Simulation summary

formula & system & method & d(Al–Si) of the new bond in the product [Å] \\
\hline
dimerized silicon (100)-(2×1) with one Si–H bond per dimer atom & reaction Si-H* + AlMeCl2 → Si-AlCl2* + CH4 (ligand exchange on a hydrogen-ended surface), cell area 1.18 nm² & r2SCAN+rVV10 & 2.41 \\